First-principles data

HSE06 on r²SCAN+rVV10 geometries run on a free-standing (011) film of 3 cation layers cut from polar orthorhombic (Pca21) HfO2, polar axis c, bare, faces named by its polarization as cut (remark: not checked against measurements; the film left that phase as it relaxed, and what it became depends on the search) finished: excess energy per surface area (mean of both faces, relative to the crystal) = 1.404 J/m², energy relative to the bulk monoclinic (P21/c) phase = 1157.5 meV per cation, vacuum level at the polarization's positive face minus that at its negative face = -1.57 eV
HSE06 (relaxed in HSE06) run on interstitial oxygen in amorphous indium gallium zinc oxide (In:Ga:Zn = 3:2:1), at a site where it rests at charge 0 as a peroxide ion, with O bonded to Ga at 1.97 Å, Ga at 2.02 Å, Zn at 2.15 Å, and O bonded to In at 2.18 Å, Zn at 2.24 Å (remark: a learned potential made the glass; not checked against measurements, and a related check on crystals missed; one site in one model) finished: effective correlation energy U = -0.38 eV
rev-vdW-DF2//r²SCAN+rVV10 run on H-covered Al(111) at a coverage of 21.8 H atoms/nm², starting from the clean surface, reaction 1/2 H2(g) → H(surface), lateral cell area of 0.83 nm² (remark: r2SCAN+rVV10 missed its lab check; a rebuilt layer, which a real surface needn't reach) finished: mean reaction energy (from zero up to this coverage) = 0.06 eV, mean reaction energy (from 14.5 per nm² up to this coverage) = 0.03 eV
RPBE//r²SCAN+rVV10 run on hydroxylated monoclinic ZrO2(-111), with 4.5 bridging OH per nm², reaction O-H* + Ti(NMe2)4 → O-Ti(NMe2)3* + HNMe2 (first ligand exchange), 1.33 nm² cell (remark: not checked against measurements) finished: adsorption energy before reaction (negative if bound) = 1.79 eV, reaction energy (from the separated reactants to the separated products) = 0.50 eV, reaction energy (from the separated reactants to the separated products, at the best site found) = -0.68 eV, reaction energy (from the separated reactants to the adsorbed products, before desorption) = 1.64 eV, desorption energy of the gaseous product = -1.14 eV
PBEsol on rescaled r²SCAN geometries run on MoP [P-6m2], freestanding 1.12-nm-thick (10-10)-oriented thin film, asymmetric slab of 8 atomic layers, P-terminated top surface finished: density of states at the Fermi level = 0.699 states/(eV atom)
r²SCAN+rVV10 run on HfF4(100) with one added HfF4 unit, reaction HfBr2* + F* + HBr(g) → HfBr3* + HF(g) at the added Hf atom (originally bonded to 6 F), lateral cell area of 1.52 nm² (remark: not checked against measurements) finished: reaction energy of the ligand's uptake = 0.30 eV
r²SCAN+rVV10 on r²SCAN geometries run on Na atom dissolved interstitially in amorphous MgSiO3, q = +1, mean over supercells (remark: not checked against measurements; a learned potential made the glass) finished: barrier to migrate 10 Å from its lowest site = 2.25 eV
transition-state theory on r²SCAN+rVV10 (no better than guessing on published processes) run on bare W(110) versus amorphous Si3N4 with 4.3 NH2 and 4.3 NH per nm², initial uptake of tetraisopropoxohafnium after the inhibitor bis(dimethylamino)dimethylsilane (100 Pa; a layer with a one-molecule gap in each cell wherever it stays), precursor at 10 Pa (remark: this method missed its lab check on sticking probabilities; first steps on ideal surfaces, not a film's selectivity; one patch of a glass that a learned potential made; the slab has a lower form; this approach missed its lab check on selectivity; uptake on W(110) may be too high) finished: log10 of the uptake rate on W(110) over that on Si3N4 (150 °C) = 0.0, log10 of the uptake rate on W(110) over that on Si3N4 (250 °C) = 0.0, log10 of the uptake rate on W(110) over that on Si3N4 (350 °C) = 0.5